* WMoSe4 (P-6m2), neutral v(W) defect, 24-atom supercell, referenced to the pure elements: r2SCAN meta-GGA (remark: doubtful: it includes the strain energy of another functional's geometry) defect formation enthalpy ΔHf 4.92 eV
* NbMoAs2 (P-3m1), neutral v(As) defect (site 2 of 2), 32-atom supercell, referenced to the pure elements: DFT (PBEsol) defect formation enthalpy ΔHf 3.38 eV
* HfTaN2 (P-6m2), neutral v(N) defect, 36-atom supercell, referenced to the pure elements: DFT (PBEsol) defect formation enthalpy ΔHf 3.34 eV
* InGaN2 (P3m1), neutral v(N) defect (site 5 of 6), 36-atom supercell, referenced to the pure elements: DFT-LDA defect formation enthalpy ΔHf 2.01 eV
* BAlSb2 (R3m), neutral Sb vacancy (next to 1 Al and 3 B), 28-atom cell, from the pure elements: DFT-LDA (remark: doubtful: it includes the strain energy of another functional's geometry) defect formation enthalpy ΔHf 3.77 eV
* Ta2Nb3N5 (P-6m2), neutral v(Nb) defect (site 2 of 2), 40-atom supercell, referenced to the pure elements: PET-OMAD-S (machine-learned potential) defect formation enthalpy ΔHf 2.90 eV
* Mo2S3Te (P3m1), neutral v(S) defect (site 1 of 3), 24-atom supercell, referenced to the pure elements: r²SCAN+rVV10 defect formation enthalpy ΔHf 3.50 eV
* BCT-ZnO, neutral v(Zn) defect, (001) biaxial strain ε = +3%, 32-atom cell, O-rich limit: r²SCAN+rVV10 defect formation enthalpy ΔHf 2.75 eV
* Zn2SnGeO6 (R3), neutral Ge(Zn) defect (site 2 of 2), 40-atom supercell, referenced to the pure elements: DFT-LDA (remark: doubtful: it includes the strain energy of another functional's geometry) defect formation enthalpy ΔHf 1.77 eV
* Sc5Al3N8 (Cmm2), neutral Sc vacancy (site 3 of 4), 32-atom cell, from the pure elements: PET-OMat-S (machine-learned potential) defect formation enthalpy ΔHf 8.81 eV
* Ga3Al3N5P (P3m1), neutral Al(i) defect, 36-atom supercell, referenced to the pure elements: r2SCAN meta-GGA defect formation enthalpy ΔHf 3.77 eV
* Pd5InP (P4/mmm), neutral P(i) defect, 28-atom supercell, referenced to the pure elements: PET-OMAD-S (machine-learned potential) defect formation enthalpy ΔHf 1.54 eV
* defect chalcopyrite CdGa2Se4 (I-4), neutral Cd vacancy, 35-atom cell, from the pure elements: PBEsol+D3 (remark: doubtful: it includes the strain energy of another functional's geometry) defect formation enthalpy ΔHf 3.17 eV
* InGa2PAs2 (Imm2), neutral Ga(P) defect, 30-atom supercell, referenced to the pure elements: AM05 (remark: doubtful: it includes the strain energy of another functional's geometry) defect formation enthalpy ΔHf 2.18 eV
* Ga2AlN3 (P3m1), neutral N(i) defect, 36-atom supercell, referenced to the pure elements: MACE-MPA-0+D3(BJ) (machine-learned potential) defect formation enthalpy ΔHf 3.42 eV
* ZrTiSi4 (F222), neutral v(Si) defect (next to 9 Si, 3 Ti and 2 Zr), 36-atom supercell, referenced to the pure elements: DFT (PBEsol) defect formation enthalpy ΔHf 2.53 eV